Computed values

D0a TaNi₃ / HSE06 hybrid DFT / density of electronic states g(E) within roughly 0.2 eV on either side of the Fermi level 0.386 states/eV per atom
ordered Ga₀.₂Al₀.₈Sb in I-4m2, no. 119 / HLE16 / conduction-band effective mass 0.07 m_e
CaTiO₃ in R-3, no. 148 / DFT (PBEsol) / static relative permittivity 19; vs expt.: CaTiO3 (Pnma): static permittivity = 167.7 (298 K, at 1 kHz)
Ir₅Cd in P4/mmm, no. 123, fixed Pt₅Cd cell / optB88-vdW / density of electronic states g(E) within roughly 0.2 eV on either side of the Fermi level 1.112 states/eV per atom
ordered SnSe₀.₇₅Te₀.₂₅ in R-3m, no. 166, biaxial ε∥ = +1.5%, (0001) plane / optB88-vdW / energy difference ΔE with respect to the unstrained lattice 2.693 meV/atom / mean in-plane normal stress in the tension-positive convention 0.965 GPa
LaCoH₆ in R-3m, no. 166, biaxial ε∥ = -0.5%, (0001) plane / MS2 / energy difference ΔE with respect to the unstrained lattice 0.289 meV/atom / mean in-plane normal stress in the tension-positive convention -0.991 GPa
fergusonite LaNbO₄, +1.6% [001] uniaxial strain, lateral dimensions fixed / r2SCAN meta-GGA / energy difference ΔE with respect to the unstrained lattice 1.968 meV/atom / σ (uniaxial, tension positive) 2.767 GPa
MgGa₂Te₄ in P-42m, no. 111 / HSE06 hybrid DFT / calculated Eg (direct) 1.465 eV
Co6ZnGaPb4 in P6/mmm / PET-OMat-S (machine-learned potential) / elastic constant C44 41.64 GPa / Voigt-Reuss-Hill Poisson ratio ν_VRH 0.419
Fe2P-type Pd₂Ge / AM05 (remark: doubtful: it includes the strain energy of another functional's geometry) / formation enthalpy -0.6 eV atom⁻¹
Lu₂CuO₄ in Cmce, no. 64 / HSE06 hybrid DFT / formation enthalpy -2.6 eV atom⁻¹
MgYAuAg in F-43m, no. 216 / DFT-LDA / bulk modulus B0 95 GPa
Ag₂HgPbSTe₃ in Cm, no. 8 / r2SCAN meta-GGA / calculated band gap 0.0 eV
alpha-Pt₂Si, biaxial ε∥ = +2.4%, (100) plane / PET-OMAD-S (machine-learned potential) (remark: without LO-TO splitting) / ω_max(Γ) 345 1/cm
CaScS₂ in R-3m, no. 166 / DFT (PBEsol) / orientation-averaged ρλ product 15.28 10⁻¹⁶ Ω m² / bulk resistivity × MFP, basal plane 13.40 10⁻¹⁶ Ω m² / ρλ figure of merit for c-axis transport 21.22 10⁻¹⁶ Ω m² / Voigt-Reuss-Hill Poisson ratio ν_VRH 0.225 / speed of sound (longitudinal, polycrystalline) 7.013 km s⁻¹ / polycrystalline transverse sound velocity 4.177 km s⁻¹
ScTaO₄ in I-4m2, no. 119, -2.25% uniaxial deformation along [001] / DD-RSH-CAM / calculated Eg (direct) 5.484 eV
SrAuSi in I-4m2, no. 119 / HSE12s / average volume per atom 25 A^3/atom
V5Pd in Cmmm / r2SCAN meta-GGA / dimensionless electron–phonon coupling λel-ph 0.477 / electronic mean free path ℓ at 300 K 4.071 nm
B₂NP in P-4m2, no. 115, (001)-plane biaxial strain: +2%, cell clamped out of plane / B3LYP / calculated band gap 2.2 eV
Lu₂RhNi₃ in R-3m, no. 166 / PET-OMat-S (machine-learned potential) / shear modulus (VRH average) 51.52 GPa / VRH Young's modulus 137.1 GPa / elastic constant C11 210.4 GPa / elastic constant C12 104.0 GPa / elastic constant C13 94.90 GPa / elastic constant C33 204.8 GPa
ordered AlAs₀.₂₅Sb₀.₇₅ in P-4m2, no. 115, +2% uniaxial deformation along [100] / DFT-LDA / energy difference ΔE with respect to the unstrained lattice 2.855 meV/atom / σ (uniaxial, tension positive) 1.669 GPa
SrZnSeO5 in C2/c / DFT (PBEsol) / lowest optical phonon frequency at Γ (imaginary shown as negative) 15.24 1/cm
FrRbAg₂TeSe in C2/m, no. 12 / r2SCAN+D4+SOC (remark: doubtful: it includes the strain energy of another functional's geometry) / formation enthalpy -0.7 eV atom⁻¹
Sn₂TeMoS₈ in P3m1, no. 156 / rVV10 (remark: without LO-TO splitting) / ω_max(Γ) 358 1/cm